Q: What does PBEsol give for tetragonal TiNbN2 (#123) (ε_biax = -2.4% in the (001) plane)?
A: The out-of-plane strain ε⊥ for the (001) orientation is 1.138 %.

Q: What does r²SCAN+D3(BJ) give for orthorhombic Ba2PbSb2 (#36) (remark: doubtful: it includes the strain energy of another functional's geometry)?
A: The ΔHf is -0.96 eV per atom.